r²SCAN gives Sn at the Σ9 (114)[1-10] symmetric tilt grain boundary in bcc Mo (one solute atom per 0.84 nm²) (remark: only its sign was checked against measurements) a change in ideal work of separation per segregant atom, Rice-Wang thermodynamic model, segregant remaining at its as-fractured site (negative if embrittling) of -1.28 eV and a ΔW_sep per unit area, no solute redistribution after cleavage of -0.24 J/m^2. RPBE predicts that the fcc Cu Σ13 (510)[001] symmetric tilt grain boundary containing Mn (1 solute atom per 0.98 nm²) (remark: only its sign in r2SCAN was checked against measurements) has a Rice-Wang ΔW_sep per solute, most favorable free-surface site on either side of the fracture (< 0 embrittling) of 0.52 eV.